{"formula": "reaction Cu(CH3N(CH3)CH2C(CH3)O)(dmap)* → Cu(dmap)* + CH3N(CH3)CH2C(CH3)O* on Al-terminated θ-CuAl2(001)", "case": "dmap: 1-dimethylamino-2-propoxide", "xc": "harmonic transition-state theory on r²SCAN+rVV10//rev-vdW-DF2", "remark": "the same calculation in rev-vdW-DF2 missed its lab check on barriers; a bond is so stretched that an adsorbate may be little more than its pieces; an earlier saddle may be higher", "log10 of the forward rate constant in s⁻¹ at 200 °C": 9.5, "log10 of the forward rate constant in s⁻¹ at 300 °C": 10.0, "log10 of the forward rate constant in s⁻¹ at 400 °C": 10.4}